Simulation summary

r2SCAN+rVV10 run on Fd-3m PrPt2(111) on top of P6_3/mmc TaS2(0001) finished: interfacial work of separation = 2.53 J m⁻², minimum distance across the interface d_min = 2.54 Å, V_CPD = -2.29 eV
r2SCAN+rVV10 run on F-43m CdTe(110) on C2/c ZrMo2O8(001) finished: interfacial work of separation = 0.359 J m⁻², minimum distance across the interface d_min = 2.27 Å, interface dipole = -0.623 eV
r2SCAN+rVV10 run on Imm2 Cu2GeTe3(010) on top of Pm-3m MgAu(100), lattice match 4 finished: interfacial work of separation = 1.10 J m⁻², minimum distance across the interface d_min = 2.64 Å, V_CPD = 1.04 eV
r2SCAN+rVV10 run on Im-3m Mo(100) on top of Fm-3m NbC(100), lattice match 2 finished: interfacial work of separation = 3.82 J m⁻², minimum distance across the interface d_min = 2.21 Å, V_CPD = 0.242 eV
r2SCAN+rVV10 run on P-3m1 MgO2H2(0001) on top of R-3m B6P(01-12) finished: interfacial work of separation = 0.291 J m⁻², minimum distance across the interface d_min = 2.44 Å, interface dipole = -0.454 eV
r2SCAN+rVV10 run on P-3m1 Sm2O2S(0001) on P63/mmc MoTe2(0001) finished: interfacial work of separation = 0.388 J m⁻², minimum distance across the interface d_min = 3.19 Å, interface dipole = -0.0767 eV
r2SCAN+rVV10 run on R-3m Sb(0001) on top of Cm AlGa3N4(010) [wurtzite (11-20)] (remark: this method failed a lab check: work of separation) finished: interfacial work of separation = 0.598 J m⁻²
r2SCAN+rVV10 run on Pm-3m NiAl(110) on top of R3c BiFeO3(11-20) (remark: this method failed a lab check: work of separation) finished: interfacial work of separation = 1.89 J m⁻²
r2SCAN+rVV10 run on I41/amd Sn(100) on P-421c Pd4S(110), fit 4 finished: interfacial work of separation = 3.10 J m⁻², minimum distance across the interface d_min = 2.58 Å, V_CPD = -0.750 eV
r2SCAN+rVV10 run on I4_1/amd ScVO4(100) on top of P-3m1 TiS2(0001) finished: interfacial work of separation = 0.316 J m⁻², minimum distance across the interface d_min = 2.95 Å, interface dipole = 0.0308 eV
r2SCAN+rVV10 run on F-43m ZnTe(110) on top of Pm-3m RbGeI3(110) finished: interfacial work of separation = 0.231 J m⁻², minimum distance across the interface d_min = 2.94 Å, interface dipole = 0.551 eV
r2SCAN+rVV10 run on P6_3/mmc BaNiO3(10-10) on top of P4_2/mnm MgF2(101) finished: interfacial work of separation = 0.507 J m⁻², minimum distance across the interface d_min = 2.35 Å, interface dipole = -1.82 eV